DFT results

Task: estimate the r²SCAN result for ordered In₀.₅Al₀.₅N in I-42d, no. 122.
Answer: energy of formation -0.8 eV per atom

Task: estimate the r²SCAN+rVV10 result for Bi₃ScSe₆ in P2₁/m, no. 11.
Answer: energy of formation -0.7 eV per atom

Task: estimate the r²SCAN+rVV10 result for Tl₂S₅ in P2₁2₁2₁, no. 19.
Answer: energy of formation -0.2 eV per atom

Q: What does r²SCAN give for BaAlBO₄ in R3, no. 146?
A: The energy of formation is -3.1 eV per atom.

Q: What does r²SCAN give for CeRu₃B₂ in P6/mmm, no. 191?
A: The energy of formation is -0.5 eV per atom.

Task: estimate the r²SCAN result for Nb₂InC MAX phase in P6₃/mmc, no. 194.
Answer: energy of formation -0.5 eV per atom

Q: What does rev-vdW-DF2 give for RbSr(CO3)F in P-6m2?
A: The energy of formation is -2.5 eV per atom.

Q: What does r²SCAN give for AcGaN in R-3m, no. 166?
A: The energy of formation is -1.1 eV per atom.

Q: What does r²SCAN give for YScS₂ in R-3m, no. 166?
A: The energy of formation is -2.2 eV per atom.

Task: estimate the HSE result for Cu₂ZnSnSeS₃ in Cm, no. 8.
Answer: energy of formation -0.6 eV per atom

Task: estimate the r²SCAN+U result for NiP₄O₁₁ in P2₁/c, no. 14.
Answer: energy of formation -2.2 eV per atom

Q: What does HSE give for SbO(AsO₄) in P2₁2₁2₁, no. 19?
A: The energy of formation is -1.3 eV per atom.

Task: estimate the r²SCAN result for Mg₈Ga in I4/mmm, no. 139.
Answer: energy of formation 0.0 eV per atom

Task: estimate the HSE06+D3 result for Sb₂SeS₂ in Cm, no. 8 (spin polarization neglected).
Answer: energy of formation -0.2 eV per atom

Task: estimate the r²SCAN result for Ag₂CdSiSeS₃ in Cm, no. 8.
Answer: energy of formation -0.5 eV per atom

Task: estimate the r²SCAN result for RbNaCd₃O₄ in Cm, no. 8.
Answer: energy of formation -1.3 eV per atom

Q: What does r²SCAN give for LuZrGe₄ in Amm2, no. 38?
A: The energy of formation is -0.6 eV per atom.

Task: estimate the r²SCAN result for T′-La₂PdO₄.
Answer: energy of formation -2.8 eV per atom

Q: What does r²SCAN give for SnP₄O₁₂ in Pbcn, no. 60?
A: The energy of formation is -2.2 eV per atom.

Q: What does r²SCAN+rVV10 give for CsErCdTe₃ in Cmcm, no. 63?
A: The energy of formation is -1.3 eV per atom.

Task: estimate the r²SCAN+rVV10 result for Cs₃AlO₃ in P2₁/c, no. 14.
Answer: energy of formation -2.2 eV per atom

Task: estimate the r²SCAN+U result for CeVO₄F in C2/m, no. 12.
Answer: energy of formation -3.1 eV per atom

Task: estimate the r²SCAN+rVV10 result for CaAl₂O₄ in P2₁, no. 4.
Answer: energy of formation -3.4 eV per atom
Experimentally, CaAl2O4 (P21/c) has a formation enthalpy of -2326.3 kJ/mol, or -3.4444 eV/atom (298.15 K).

Q: What does r²SCAN give for MgIrO4 in P21/c?
A: The energy of formation is -1.5 eV per atom.